formula & symmetry & case & method & remark & result \\
\hline
InGaZnO$_{4}$ (amorphous, 6.9 surface OH per nm²) & - & surface Zn atom (bonded to 4 O; 2.5 Å below the adsorbate-free surface's top heavy atom) beside intact adsorbed SiMe2(NMe2)2, adsorption density 0.86 nm⁻² & r²SCAN on r²SCAN+rVV10 geometries & one small patch, and a learned potential made the glass; the surface is metastable, as it has a lower form; a bond of the surface opens & Bader charge of Zn (ground state) 1.30 e; Bader charge of Zn (with the core hole, counting its charge) 1.90 e \\
wurtzite ZnO & P63mc & Ag on Zn's site next to a vacancy of O, charge +1 & DFT (r2SCAN) & - & Bader charge of Zn (mean over 2 atoms 2.6 Å from the defect's centre) 1.18 e; Bader charge of Zn (one atom 2.7 Å from the defect's centre) 1.19 e; Bader charge of O (mean over 3 atoms 2.7 Å from the defect's centre) -1.23 e; Bader charge of Zn (one atom 3.1 Å from the defect's centre) 1.27 e; Bader charge of O (one atom 3.1 Å from the defect's centre) -1.25 e; Bader charge of O (mean over 3 atoms 3.3 Å from the defect's centre) -1.25 e \\